Relaxed structures from a DFT study of the As vacancy at the perfect screw dislocation in GaAs (F-43m)

They can include metastable forms and reference structures, such as a clean host or a free molecule. Learned potentials proposed many of the starting structures, and made any amorphous part.

The defect in the dipole's cell (As287Ga288, charge +1), relaxed in r2SCAN:
575
Lattice="21.2493 -19.6576 2.0034 20.655 19.6576 -2.0062 0 0 16.0337" pbc="T T T"
Ga 30.104 10.235 -0.964
As 13.835 9.361 -0.778
Ga 13.835 6.9 -0.694
As 27.775 9.464 -0.749
As 25.467 6.178 -0.557
Ga 16.152 10.184 -0.609
Ga 23.124 10.261 -0.564
As 16.148 12.641 -0.577
Ga 25.429 13.559 -0.588
As 18.511 6.124 -0.509
Ga 20.821 6.965 -0.486
As 20.811 9.42 -0.531
As 23.114 12.718 -0.504
Ga 18.459 13.477 -0.478
Ga 18.541 3.671 -0.363
As 18.432 15.931 -0.33
Ga 20.735 16.784 -0.294
Ga 33.682 0.32 -0.006
Ga 40.73 0.404 0.034
As 20.658 19.233 -0.02
Ga 5.788 0.482 0.116
As 25.695 -3.66 0.384
Ga 14.123 -2.955 0.382
Ga 30.084 0.484 0.407
As 5.688 2.921 0.387
Ga 27.998 -2.8 0.463
Ga 35.975 3.624 0.457
Ga 8.004 3.692 0.62
As 11.854 -3.882 0.695
As 33.676 2.755 0.666
As 8.009 6.159 0.73
As 30.405 -6.939 0.825
Ga 11.811 -6.297 0.777
Ga 31.278 6.972 0.927
As 10.335 9.398 0.969
As 31.29 9.425 0.994
As 9.46 -6.968 1.125
Ga 10.329 6.936 1.055
Ga 32.705 -6.115 1.167
As 32.693 -3.633 1.231
As 28.935 6.268 1.237
Ga 12.664 10.175 1.186
As 12.728 2.783 1.326
Ga 28.941 3.848 1.323
Ga 26.614 10.283 1.298
As 15.017 6.092 1.356
As 17.323 9.381 1.413
As 24.296 9.455 1.424
As 26.616 12.744 1.368
Ga 14.98 13.449 1.417
Ga 7.04 -2.768 1.532
Ga 15.032 3.633 1.512
As 21.991 6.156 1.526
Ga 17.331 6.923 1.469
Ga 24.301 7 1.453
Ga 19.636 10.217 1.472
As 19.624 12.672 1.521
Ga 21.934 13.514 1.524
As 4.738 -3.639 1.591
Ga 35.02 -2.913 1.584
As 26.66 2.911 1.596
As 10.714 -0.569 1.662
As 19.711 2.851 1.679
Ga 22.011 3.701 1.667
As 21.895 15.967 1.684
Ga 12.949 0.368 1.917
Ga 26.608 0.442 1.911
As 17.506 -0.452 2.021
As 34.917 -0.472 1.958
As 24.343 -0.395 1.989
Ga 2.282 0.438 2.011
Ga 19.798 0.404 1.965
Ga 37.228 0.387 2.032
As 6.953 -0.334 2.101
As 20.005 -16.805 2.3
Ga 22.31 -15.953 2.312
As 22.193 -3.693 2.284
Ga 17.571 -2.903 2.272
Ga 24.49 -2.835 2.318
As 22.283 -13.499 2.447
As 19.922 -6.987 2.442
Ga 22.23 -6.145 2.442
As 15.271 -3.751 2.404
As 37.176 2.825 2.401
Ga 4.534 3.727 2.409
Ga 17.629 -12.737 2.499
Ga 24.596 -12.664 2.518
As 17.621 -10.281 2.547
As 24.592 -10.206 2.545
Ga 19.934 -9.442 2.493
Ga 15.281 -6.203 2.541
As 15.313 -13.573 2.604
As 26.908 -6.907 2.598
As 29.263 -3.622 2.588
Ga 10.613 -2.914 2.616
Ga 26.905 -9.364 2.674
As 9.175 3.009 2.721
Ga 12.966 -9.47 2.767
As 12.97 -7.023 2.778
Ga 29.234 -6.093 2.768
Ga 32.47 3.666 2.77
Ga 30 0.637 2.945
As 32.474 6.124 2.856
Ga 9.074 0.604 3.069
As 11.523 6.102 3.127
Ga 30.109 10.259 3.05
As 33.92 -7.03 3.157
Ga 8.289 -6.098 3.194
Ga 11.525 3.635 3.226
As 13.837 9.364 3.236
Ga 31.567 -2.898 3.298
As 30.123 3.039 3.284
Ga 13.843 6.905 3.321
Ga 27.772 7.03 3.288
As 27.78 9.48 3.28
As 8.315 -3.628 3.366
Ga 16.154 10.185 3.402
Ga 23.121 10.252 3.445
As 16.147 12.643 3.434
Ga 25.427 13.548 3.414
As 18.504 6.113 3.499
As 25.463 6.196 3.455
Ga 20.816 6.956 3.52
As 20.807 9.412 3.476
As 23.112 12.708 3.502
Ga 18.458 13.481 3.534
As 36.224 -3.755 3.557
As 16.219 2.813 3.581
Ga 18.53 3.657 3.648
Ga 25.478 3.743 3.571
Ga 38.523 -2.904 3.696
Ga 3.542 -2.835 3.654
As 23.18 2.892 3.693
As 18.425 15.937 3.686
Ga 20.727 16.79 3.724
As 27.898 -0.324 3.905
As 38.462 -0.454 3.966
As 3.38 -0.396 4
As 20.954 -0.423 3.997
Ga 16.271 0.374 3.967
Ga 23.225 0.444 3.964
Ga 40.752 0.404 4.016
As 20.628 19.238 4.012
As 13.943 -0.481 4.069
Ga 5.649 0.436 4.082
Ga 33.904 0.375 4.082
As 23.479 -16.772 4.292
Ga 18.832 -15.992 4.338
As 18.735 -3.726 4.292
Ga 21.032 -2.872 4.258
As 31.663 -0.559 4.293
Ga 18.761 -6.179 4.44
As 25.683 -3.643 4.381
Ga 14.081 -2.925 4.39
Ga 27.977 -2.762 4.412
As 5.707 2.903 4.397
As 18.804 -13.538 4.48
As 25.76 -13.477 4.528
Ga 21.116 -12.696 4.461
As 21.105 -10.24 4.499
Ga 23.419 -9.402 4.532
As 16.454 -7.018 4.531
As 23.408 -6.944 4.471
Ga 35.99 3.643 4.466
Ga 16.459 -9.471 4.569
Ga 25.72 -6.102 4.553
Ga 14.145 -12.75 4.653
Ga 28.074 -12.661 4.696
As 14.147 -10.302 4.72
As 28.074 -10.209 4.699
As 11.747 -3.659 4.683
As 33.686 2.793 4.654
Ga 7.996 3.825 4.68
As 30.408 -6.978 4.828
Ga 11.76 -6.143 4.779
As 7.985 6.247 4.753
Ga 30.4 -9.434 4.921
Ga 31.279 6.957 4.92
As 10.338 9.399 4.978
As 31.287 9.413 4.997
As 9.451 -6.938 5.144
Ga 10.332 6.941 5.061
Ga 32.759 -6.306 5.152
As 32.811 -3.888 5.207
Ga 12.671 10.147 5.221
Ga 28.942 3.737 5.347
As 28.954 6.193 5.253
Ga 26.602 10.293 5.312
As 12.721 2.733 5.366
As 15.012 6.073 5.371
As 17.324 9.371 5.421
As 24.291 9.451 5.437
As 26.599 12.744 5.384
Ga 14.988 13.437 5.438
Ga 7.06 -2.811 5.506
Ga 15.029 3.607 5.534
As 21.986 6.158 5.537
Ga 17.328 6.912 5.479
Ga 24.295 6.996 5.468
Ga 19.638 10.213 5.48
As 19.631 12.671 5.527
Ga 21.943 13.517 5.53
As 4.745 -3.657 5.589
Ga 35.073 -2.958 5.575
As 26.636 2.937 5.594
Ga 9.04 0.552 5.676
As 19.712 2.852 5.688
Ga 22.013 3.705 5.675
As 21.912 15.973 5.685
Ga 26.696 0.497 5.846
As 17.505 -0.458 5.975
As 35.139 -0.51 5.96
As 6.83 -0.391 6.031
As 24.413 -0.38 5.989
Ga 19.788 0.403 5.954
Ga 37.38 0.38 6.031
Ga 12.855 0.328 6.133
Ga 2.272 0.436 6.062
As 20.01 -16.807 6.304
Ga 22.312 -15.96 6.316
As 22.201 -3.684 6.299
Ga 17.564 -2.906 6.271
Ga 24.498 -2.824 6.325
As 15.265 -3.758 6.386
As 37.2 2.814 6.396
Ga 4.53 3.723 6.392
As 22.286 -13.506 6.454
Ga 17.633 -12.729 6.509
Ga 24.597 -12.669 6.527
Ga 19.938 -9.437 6.505
As 19.926 -6.981 6.455
Ga 15.279 -6.211 6.537
Ga 22.236 -6.14 6.453
As 29.202 -3.68 6.543
As 15.319 -13.56 6.62
As 17.625 -10.274 6.56
As 24.585 -10.215 6.552
As 26.892 -6.942 6.595
Ga 12.962 -9.474 6.74
Ga 26.903 -9.4 6.674
As 12.961 -7.022 6.726
As 9.17 2.866 6.655
Ga 29.211 -6.14 6.757
Ga 10.611 -3.014 6.83
Ga 32.45 3.654 6.769
As 31.678 -0.627 6.857
As 32.46 6.115 6.86
Ga 31.53 -3.056 7.065
As 10.699 -0.59 7.085
As 11.507 6.098 7.133
Ga 30.105 10.24 7.057
As 33.935 -7.064 7.199
Ga 8.267 -6.104 7.218
Ga 11.48 3.635 7.203
As 30.127 2.912 7.319
Ga 13.838 6.887 7.334
Ga 27.77 7.024 7.271
As 13.84 9.343 7.26
As 27.775 9.47 7.278
As 8.272 -3.648 7.408
Ga 16.157 10.169 7.411
As 16.158 12.626 7.444
Ga 25.43 13.559 7.432
As 18.511 6.123 7.511
As 25.466 6.185 7.466
Ga 20.821 6.964 7.533
As 20.81 9.42 7.488
Ga 23.124 10.261 7.456
As 23.114 12.718 7.515
Ga 18.467 13.471 7.542
As 36.216 -3.762 7.591
As 16.243 2.817 7.6
Ga 25.484 3.732 7.609
Ga 38.516 -2.913 7.719
Ga 3.562 -2.827 7.655
As 23.182 2.891 7.704
Ga 18.541 3.671 7.658
As 18.443 15.926 7.69
Ga 20.743 16.783 7.725
As 27.753 -0.393 7.94
Ga 33.793 0.338 7.866
As 38.429 -0.466 8.04
As 3.484 -0.384 8.013
As 20.947 -0.416 8.004
Ga 16.431 0.381 7.973
Ga 23.243 0.444 7.961
As 20.657 19.231 7.999
As 14.19 -0.504 8.059
Ga 40.72 0.401 8.062
Ga 5.789 0.481 8.135
Ga 29.967 0.562 8.078
As 23.471 -16.771 8.306
Ga 18.843 -15.986 8.344
As 18.727 -3.718 8.3
Ga 21.028 -2.866 8.269
Ga 18.754 -6.174 8.449
As 25.679 -3.665 8.39
Ga 14.124 -2.954 8.401
Ga 27.979 -2.819 8.414
As 5.687 2.92 8.405
As 18.81 -13.536 8.486
As 25.76 -13.479 8.54
Ga 21.12 -12.697 8.466
As 21.107 -10.243 8.507
Ga 23.419 -9.407 8.542
As 16.442 -7.012 8.541
As 23.405 -6.952 8.481
Ga 35.989 3.614 8.45
Ga 16.449 -9.468 8.578
Ga 25.717 -6.122 8.557
As 33.675 2.738 8.615
Ga 8.004 3.691 8.638
Ga 14.133 -12.74 8.66
Ga 28.069 -12.646 8.74
As 14.126 -10.279 8.728
As 28.07 -10.197 8.724
As 11.855 -3.881 8.714
As 8.008 6.157 8.749
As 30.398 -6.976 8.83
Ga 11.812 -6.295 8.795
Ga 30.404 -9.44 8.933
Ga 31.289 6.959 8.933
As 10.333 9.395 8.99
As 31.292 9.415 9.009
As 9.46 -6.965 9.145
Ga 32.733 -6.257 9.143
As 32.753 -3.771 9.137
Ga 10.329 6.932 9.075
Ga 12.661 10.17 9.219
As 12.728 2.784 9.345
Ga 28.965 3.821 9.336
As 28.949 6.245 9.253
Ga 26.614 10.283 9.322
As 15.017 6.092 9.385
As 17.324 9.377 9.436
As 24.296 9.455 9.445
As 26.616 12.743 9.39
Ga 14.986 13.429 9.433
Ga 15.031 3.633 9.535
As 21.991 6.156 9.546
Ga 17.332 6.921 9.49
Ga 24.301 7 9.476
Ga 19.637 10.215 9.492
As 19.626 12.671 9.542
Ga 21.936 13.514 9.543
As 4.739 -3.639 9.609
Ga 35.049 -2.955 9.602
Ga 7.041 -2.768 9.55
As 26.675 2.909 9.608
As 10.712 -0.567 9.679
As 19.714 2.851 9.7
Ga 22.015 3.702 9.69
As 21.899 15.966 9.703
Ga 12.947 0.368 9.936
Ga 26.652 0.444 9.949
As 17.509 -0.452 10.044
As 34.814 -0.504 9.962
As 24.38 -0.393 10.024
Ga 2.282 0.438 10.029
Ga 19.802 0.405 9.995
As 6.957 -0.333 10.118
Ga 37.199 0.368 10.053
As 20.004 -16.808 10.318
Ga 22.31 -15.956 10.331
As 22.206 -3.688 10.305
Ga 17.573 -2.903 10.293
Ga 24.51 -2.837 10.347
As 15.272 -3.751 10.422
As 37.161 2.811 10.414
Ga 4.535 3.729 10.428
As 22.281 -13.503 10.465
Ga 17.628 -12.742 10.513
Ga 24.593 -12.67 10.536
Ga 19.935 -9.443 10.511
As 19.925 -6.987 10.46
Ga 22.235 -6.143 10.462
As 15.309 -13.583 10.614
As 17.62 -10.284 10.564
As 24.586 -10.212 10.563
As 26.886 -6.926 10.613
Ga 15.281 -6.205 10.559
As 29.177 -3.675 10.588
Ga 10.613 -2.913 10.633
Ga 29.877 0.654 10.635
Ga 26.9 -9.383 10.691
As 9.176 3.011 10.74
Ga 32.483 3.635 10.732
Ga 12.966 -9.474 10.783
As 12.97 -7.026 10.796
Ga 29.219 -6.169 10.783
As 32.473 6.097 10.864
Ga 31.52 -3.401 11.133
Ga 9.076 0.606 11.088
As 11.522 6.107 11.148
Ga 30.111 10.249 11.066
As 33.914 -7.026 11.196
Ga 8.289 -6.097 11.213
Ga 11.525 3.638 11.245
As 30.153 2.966 11.309
Ga 13.839 6.917 11.346
Ga 27.782 7.006 11.309
As 13.83 9.382 11.271
As 27.784 9.462 11.296
As 8.315 -3.628 11.385
Ga 16.153 10.188 11.422
Ga 25.426 13.55 11.432
As 18.504 6.113 11.518
As 25.469 6.186 11.473
Ga 20.815 6.957 11.539
As 20.807 9.413 11.495
Ga 23.121 10.253 11.464
As 16.143 12.645 11.458
As 23.112 12.709 11.521
As 36.235 -3.771 11.576
As 16.219 2.811 11.599
Ga 25.493 3.732 11.597
Ga 18.456 13.481 11.551
Ga 38.536 -2.907 11.713
Ga 3.545 -2.833 11.672
As 23.192 2.888 11.712
Ga 18.53 3.657 11.666
As 18.425 15.937 11.707
Ga 20.728 16.791 11.74
As 28.014 -0.367 11.95
As 38.444 -0.458 11.986
As 3.385 -0.395 12.015
As 20.977 -0.423 12.019
Ga 16.266 0.372 11.984
Ga 23.257 0.441 12.004
Ga 40.744 0.404 12.029
As 20.632 19.239 12.02
As 13.939 -0.483 12.087
Ga 5.653 0.439 12.098
Ga 34.152 0.519 12.157
As 23.48 -16.771 12.311
As 18.741 -3.727 12.31
Ga 21.041 -2.872 12.28
Ga 18.828 -16.002 12.354
As 25.71 -3.64 12.407
Ga 14.079 -2.927 12.407
As 5.71 2.907 12.415
As 18.797 -13.546 12.497
As 25.762 -13.474 12.546
Ga 21.113 -12.7 12.479
As 21.104 -10.242 12.517
As 16.454 -7.023 12.548
As 23.412 -6.942 12.491
Ga 18.762 -6.181 12.458
Ga 28.028 -2.804 12.518
Ga 35.99 3.636 12.486
Ga 16.457 -9.477 12.585
Ga 23.42 -9.402 12.552
Ga 25.727 -6.101 12.584
Ga 14.143 -12.764 12.664
Ga 28.076 -12.657 12.715
As 14.144 -10.313 12.735
As 28.077 -10.201 12.719
As 11.745 -3.662 12.7
As 33.636 2.832 12.694
Ga 7.999 3.833 12.698
Ga 11.759 -6.146 12.795
As 7.989 6.256 12.772
Ga 30.404 -9.427 12.943
As 30.403 -6.962 12.857
Ga 31.278 6.937 12.94
As 10.336 9.418 13
As 31.288 9.398 13.01
Ga 10.335 6.956 13.08
As 9.451 -6.945 13.161
Ga 32.737 -6.215 13.162
As 32.738 -3.735 13.239
Ga 12.652 10.217 13.234
As 28.965 6.148 13.267
Ga 26.603 10.289 13.323
As 12.721 2.733 13.382
Ga 28.963 3.682 13.423
As 15.012 6.074 13.386
As 17.323 9.376 13.439
As 26.6 12.741 13.398
Ga 7.06 -2.809 13.524
Ga 15.028 3.608 13.549
Ga 17.327 6.916 13.496
Ga 24.297 6.992 13.484
As 24.292 9.448 13.452
Ga 19.637 10.216 13.497
As 19.629 12.674 13.544
Ga 14.974 13.462 13.452
Ga 21.941 13.519 13.547
As 4.745 -3.655 13.608
Ga 35.077 -2.937 13.56
As 26.648 2.915 13.617
As 21.987 6.156 13.552
Ga 9.04 0.554 13.692
As 19.713 2.85 13.702
Ga 22.015 3.704 13.691
As 21.911 15.975 13.703
Ga 26.794 0.485 13.925
As 17.504 -0.461 13.986
As 6.831 -0.389 14.048
As 24.476 -0.381 14.011
Ga 19.786 0.401 13.964
As 35.103 -0.52 14.068
Ga 12.851 0.327 14.15
Ga 2.275 0.439 14.073
Ga 37.368 0.373 14.057
As 20.003 -16.809 14.323
Ga 22.309 -15.96 14.333
As 22.216 -3.682 14.317
Ga 17.563 -2.909 14.285
As 15.264 -3.761 14.401
Ga 24.519 -2.825 14.357
As 37.183 2.809 14.425
Ga 4.531 3.728 14.408
As 22.287 -13.504 14.471
Ga 17.63 -12.736 14.527
Ga 24.599 -12.663 14.544
Ga 19.936 -9.439 14.523
As 19.928 -6.983 14.473
Ga 22.24 -6.139 14.473
As 15.308 -13.566 14.639
As 17.621 -10.279 14.578
As 24.592 -10.207 14.57
As 26.909 -6.92 14.621
Ga 15.277 -6.214 14.553
As 29.255 -3.625 14.617
Ga 26.911 -9.382 14.695
As 12.96 -7.028 14.741
As 9.171 2.869 14.67
Ga 12.96 -9.482 14.756
Ga 29.227 -6.089 14.794
Ga 10.609 -3.014 14.846
As 31.672 -0.384 14.863
Ga 32.376 3.662 14.912
As 32.456 6.119 14.89
As 10.696 -0.589 15.103
As 11.508 6.103 15.147
As 33.894 -6.969 15.235
Ga 8.267 -6.106 15.232
Ga 31.551 -2.771 15.169
Ga 11.481 3.639 15.218
Ga 27.773 7.018 15.279
As 8.271 -3.65 15.424
As 30.098 2.844 15.414
As 36.191 -3.744 15.603
As 16.243 2.815 15.612
Ga 25.483 3.724 15.632
Ga 38.501 -2.905 15.732
Ga 3.56 -2.825 15.672
As 23.179 2.886 15.714
As 3.483 -0.382 16.027
As 20.944 -0.419 16.006
As 27.832 -0.377 16.025
Ga 16.43 0.379 15.984
Ga 23.242 0.436 15.96
As 14.189 -0.506 16.072
As 38.446 -0.46 16.055
As 23.473 -16.768 16.322
As 18.725 -3.72 16.313
Ga 21.026 -2.867 16.279
Ga 18.831 -15.99 16.364
As 18.806 -13.538 16.505
Ga 21.118 -12.698 16.483
As 21.107 -10.243 16.524
As 23.41 -6.95 16.499
Ga 18.752 -6.175 16.465
As 25.764 -13.473 16.557
Ga 16.447 -9.47 16.596
Ga 23.42 -9.405 16.56
As 16.441 -7.013 16.557
Ga 25.722 -6.113 16.584
Ga 14.129 -12.743 16.688
As 14.124 -10.281 16.745
As 28.077 -10.182 16.743
Ga 28.072 -12.633 16.758
Ga 30.407 -9.406 16.955
